Computed values

r²SCAN+U gives NaFe(SeO4)2 [C2/m, #12] a C44 of 33.8 GPa, a C55 of 21.5 GPa, a C66 of 35.1 GPa, a C15 of -13.7 GPa, a C25 of -7.7 GPa and a C35 of -4.8 GPa.

r²SCAN+rVV10 predicts that Na3CrPu2Te6 (sodium chromium plutonium telluride) [C2/m, #12] has a Cr–Te nearest-neighbor distance of 2.84 Å, a Pu–Te nearest-neighbor distance of 3.11 Å and a Na–Te nearest-neighbor distance of 3.15 Å.

r2SCAN gives intermetallic CaLa8Ir4 [C2/m, #12] a Ca-3d N(EF) per eV per Ca atom of 0.53, a La-5d N(EF) per eV per La atom of 0.79, a La-4f N(EF) per eV per La atom of 0.071 and an Ir-5d N(EF) per eV per Ir atom of 0.11.

r2SCAN predicts that intermetallic YMg10Ag2 [Fmmm, #69] has an Y-4d N(EF) per eV per Y atom of 2.02 and an Ag-4d N(EF) per eV per Ag atom of 0.037.

r2SCAN gives HgCd2F6 (mercury cadmium fluoride) [P42/mnm, #136] a mh* (ab plane) of 2.5 m0 and a mh* along c of 21 m0.

HSE06 predicts that C4H6DyFO6 [C2/m, #12] (remark: 4f levels left out) has a calculated min. direct gap of 6.72 eV.

r²SCAN+rVV10 predicts that ZnGaAlTe3Se [P1, #1] has a calculated band gap of 1.68 eV.

r2SCAN predicts that YMnCoC2 (yttrium manganese cobalt carbide) [I-4m2, #119] has an absorptive part of the interband relative permittivity at 0.5 eV of 63, an absorptive part of the interband relative permittivity at 0.75 eV of 47, an absorptive part of the interband relative permittivity at 1 eV of 28, an absorptive part of the interband relative permittivity at 1.25 eV of 23, an absorptive part of the interband relative permittivity at 1.5 eV of 20 and an absorptive part of the interband relative permittivity at 2 eV of 16.